Simulation summary

Crystal	Case	Theory	Core-level Ir 4f7/2 binding energy (from the Fermi level, calibrated to one measured line) [eV]	Core-level Ir 4f7/2 binding-energy shift (relative to the substrate's own line) [eV]
Ir(111)-(2×2) with 0.25 ML of O in fcc sites	surface Ir atom (bonded to 9 Ir, and to N of the adsorbate; 1.2 Å below the adsorbate-free surface's top heavy atom) beside intact adsorbed NH, adsorption density 0.98 nm⁻²	PBEsol ΔSCF on r2SCAN+rVV10 geometries	60.51	-0.30